With rev-vdW-DF2, we obtain for TiMo$_{3}$S$_{2}$Te$_{6}$ (space group P3m1) (at 1.5 GPa) a density of states within about 0.4 eV of the Fermi level of 0.378 states/eV per atom.
Calculations on InGaSe$_{2}$ (space group R$\bar{3}$m) with DFT-r2SCAN yield a density of states within about 0.4 eV of the Fermi level of 0.213 states/eV per atom and an energy relative to the P4/mmm order of -17.15 meV/atom.
Calculations on Ti$_{4}$SnSe$_{6}$Te$_{4}$ (space group P3m1) with r2SCAN+rVV10 yield a density of states within about 0.4 eV of the Fermi level of 0.427 states/eV per atom.
With DFT-PBEsol, we obtain for LaZn2Si2N (space group Cmmm) (on the lattice of LaMn2Si2N) a density of states within about 0.4 eV of the Fermi level of 0.418 states/eV per atom.
With r2SCAN+rVV10, we obtain for VW$_{3}$Se$_{8}$ (space group Pmm2) a density of states within about 0.4 eV of the Fermi level of 0.283 states/eV per atom.
With DFT-r2SCAN, we obtain for FePdSb (space group P4/nmm) (spins parallel) a density of states within about 0.4 eV of the Fermi level of 0.604 states/eV per atom, a spin polarisation near the Fermi level of -40.05 % and a largest spin moment on one atom of 3.042 μB.
Calculations on Ti$_{2}$Si$_{3}$ (space group P$\bar{4}$c2) with DFT-r2SCAN yield a density of states within about 0.4 eV of the Fermi level of 0.684 states/eV per atom.
With DFT-HSE06, we obtain for Co2Ag2CuRh (space group C2/m) a density of states within about 0.4 eV of the Fermi level of 0.294 states/eV per atom, a spin polarisation near the Fermi level of -17.05 % and a largest spin moment on one atom of 2.282 μB.
Calculations on Ti8Fe6IrPt (space group I4/mmm) (-3% biaxial strain in the (110) plane, other dimensions held) with DFT-HSE06 yield a density of states within about 0.4 eV of the Fermi level of 0.379 states/eV per atom, an energy relative to the unstrained cell of 41.88 meV/atom and a mean in-plane stress, positive in tension of -17.54 GPa.
With DFT (LDA), we obtain for Hf3Cu2AgS8 (space group R-3m) a density of states within about 0.4 eV of the Fermi level of 0.308 states/eV per atom.
Calculations on HfZrTi$_{2}$S$_{4}$Se$_{4}$ (space group C2/m) with r2SCAN+rVV10 yield a density of states within about 0.4 eV of the Fermi level of 0.288 states/eV per atom.
Calculations on Ge$_{5}$C$_{7}$ (space group Cm) with DFT (LDA) yield a density of states within about 0.4 eV of the Fermi level of 0.159 states/eV per atom.
With rMS-RPBEl, we obtain for ZrTeSe (space group P$\bar{3}$m1) a density of states within about 0.4 eV of the Fermi level of 0.257 states/eV per atom.
Calculations on MnPd (space group P4/mmm) (-0.75% uniaxial strain along [001]) with DFT-PBEsol yield a density of states within about 0.4 eV of the Fermi level of 0.503 states/eV per atom, a largest spin moment on one atom of 3.666 μB, an energy relative to the unstrained cell of 0.247 meV/atom and a uniaxial stress, positive in tension of -0.820 GPa. In experiments on unstrained MnPd (CuAuI type, P4/mmm), the ordered moment is 4.4 μB (for Mn, 298 K, neutron diffraction).
Calculations on Ba4MnCuSi6 (space group Fmm2) with DFT-r2SCAN (remark: not the ground state) yield a density of states within about 0.4 eV of the Fermi level of 0.423 states/eV per atom, a spin polarisation near the Fermi level of -24.37 %, a shear modulus (Hill average) of 40.63 GPa, a Young's modulus (Hill average) of 97.67 GPa, a largest spin moment on one atom of 4.047 μB and a Poisson's ratio (Hill average) of 0.202.
With DFT-r2SCAN, we obtain for SrCa$_{7}$Ni$_{4}$ (space group P1) (+3% biaxial strain in the (100) plane) a density of states within about 0.4 eV of the Fermi level of 0.804 states/eV per atom, an energy relative to the unstrained cell of 6.845 meV/atom and a mean in-plane stress, positive in tension of 1.114 GPa.